DFT results

HSE06-D3(BJ)//r2SCAN+rVV10 with a CCSD(T) cluster correction run on amorphous SiO2 surface with a coverage of 4.1 OH/nm², etch step (*O)Si(OH)3 + HF(g) → *OH + SiF(OH)3(g) (HF breaking the last Si-O back bond; once the site has reacted with 2 H2O), Si site, reactant r(Si-O) = 1.61, 1.61, 1.63, 1.65 Å, rupture of the 1.63 Å bond, A_cell = 1.45 nm² (remark: not checked against measurements; one patch of a glass that a learned potential made; one site of one small amorphous model; the surface is metastable, as it has a lower form) finished: adsorption energy before reaction (negative if bound) = -0.61 eV, reaction energy (from the separated reactants to the separated products) = 0.34 eV, reaction energy (from the separated reactants to the adsorbed products, before desorption) = -0.71 eV, desorption energy of the gaseous product = 1.06 eV
r2SCAN+rVV10 run on individual Rh ad-atom on Rh(111) whose topmost layer has one in four atoms replaced by Mg (remark: not checked against measurements; the slab's magnetism may be an artefact; the added element's arrangement is assumed) finished: hopping diffusion barrier in the easiest direction = 0.844 eV
HSE06 run on free-standing MoSi2N4 monolayer with an O adatom (remark: such sites, shapes and spins missed their lab check) finished: Bader charge of the O atom (charge 0) = -1.57 e, net spin moment (charge -1) = 1 μB, distance from the O atom to its nearest neighbour, Si (charge -1) = 1.53 Å, height of the O atom above the sheet's outer atomic plane (charge -1) = 2.31 Å, Bader charge of the O atom (charge -1) = -1.59 e, net spin moment (charge -2) = 0.0 μB
r2SCAN run on amorphous InGaZnO4 of low density (5.24 g/cm³), In atom (bonded to 5 O at 2.02 to 2.26 Å), defect-free, quenched sample 6 (remark: such values missed their lab check, which had only other elements; a learned potential made the glass) finished: quadrupole coupling C_Q of ¹¹⁵In = -350 MHz, field-gradient asymmetry η = 0.44
transition-state theory on rev-vdW-DF2//r2SCAN+rVV10 run on amorphous Si3N4 with 4.3 NH2 and 4.3 NH per nm², reaction N-[C3H7Cl2Si]* + Ru(EtCp)2 → N-Ru(EtCp)* + [C3H7Cl2Si]EtCp (Ru(EtCp)2 = bis(ethylcyclopentadienyl)ruthenium) at a full inhibitor layer of trichloro(propyl)silane (bound by Si(nPr)Cl3 + H* → SiC3H7Cl2* + HCl; 2.6 per nm²), less one molecule per cell,, 1.16 nm² cell, gas at 10 Pa (remark: not checked against measurements; a spectator ligand has slipped on or left its metal; from a constrained structure, not a true saddle; its edge-sharing tetrahedra may be unusually reactive; one patch of a glass that a learned potential made; the slab has a lower form; with estimated vibrations) finished: log10 of the rate constant of the reaction from the adsorbed state in s⁻¹ (250 °C) = -21.9
r2SCAN+rVV10//rev-vdW-DF2 run on dissociation of adsorbed SiBr2CH3 into adsorbed SiBrCH3 and Br on Mo(110) (remark: the same calculation in rev-vdW-DF2 missed its lab check; a reactant or product has no intact minimum; further bonds break past the saddle) finished: activation barrier from the adsorbed reactant = 0.13 eV
ωB97X-D3(BJ) run on ligand redistribution WO2Cl2(g) + AlI3(g) → WO2ClI(g) + AlClI2(g) finished: reaction entropy at 298 K and 1 bar = 16.9 J/(mol K), zero-point contribution to the reaction enthalpy = -0.1 kJ/mol
r2SCAN+rVV10 + harmonic transition-state theory on rescaled r2SCAN geometries and vibrations run on cubic TiC (space group Fm-3m), B_i migration, B2H6 and H2 partial pressures of 1 bar each, dilute-solution approximation, compound formation neglected (remark: not checked against measurements) finished: log10 of the permeability in atoms/(m s) (100 °C) = -15.1, log10 of the permeability in atoms/(m s) (400 °C) = 3.9, log10 of the permeability in atoms/(m s) (800 °C) = 12.9
transition-state theory on rev-vdW-DF2//r2SCAN+rVV10 (no better than guessing on published processes) run on amorphous Si3N4 film surface (4.3 NH2/nm² and 4.3 NH/nm²) against amorphous SiO2 film surface (4.1 OH/nm²), initial uptake of MoCl5 after the inhibitor (dimethylamino)trimethylsilane (100 Pa; a layer with a one-molecule gap in each cell wherever it stays), precursor partial pressure 10 Pa (remark: this method missed its lab check on sticking probabilities; first steps on ideal surfaces, not a film's selectivity; one patch of a glass that a learned potential made; the slab has a lower form; this approach missed its lab check on selectivity) finished: log10 of the uptake rate on Si3N4 over that on SiO2 (250 °C) = 8.4
RPBE//r2SCAN+rVV10 run on partially F-substituted Si(100)-(2×1):H (one H per dimer atom, 6.8 H nm⁻² exchanged for F), 1.18 nm² slab cell (remark: r2SCAN+rVV10 missed its lab check on level shifts) finished: shift of the vacuum level from the unmodified surface (against the potential deep in the slab) = 1.51 eV
TASK run on H-decorated O vacancy near the interface of amorphous HfO2 on amorphous InGaZnO4, in the amorphous InGaZnO4, 1.0 Å away from interface 1 (remark: one site in one model; the glass itself may hold the carrier; the passivant doesn't stay bonded at the defect; includes a wider rearrangement of the stack; its depth differs with its charge; the same calculation in HSE06 missed its lab check) finished: transition level above valence band of amorphous InGaZnO4 (+3/+1) = 2.43 eV
transition-state theory on PBEsol run on Ru monomer on a monolayer of Ni strained pseudomorphically to Cu(100) (remark: not checked against measurements; the adatom is metastable, as it's lower once it enters or rearranges the surface; the added element's arrangement is assumed) finished: rate per path of hopping in the easiest direction (25 °C) = 2.1e-09 s⁻¹, rate per path of hopping in the easiest direction (100 °C) = 3.9e-05 s⁻¹, rate per path of hopping in the easiest direction (250 °C) = 2.9 s⁻¹, rate per path of hopping in the easiest direction (400 °C) = 1400 s⁻¹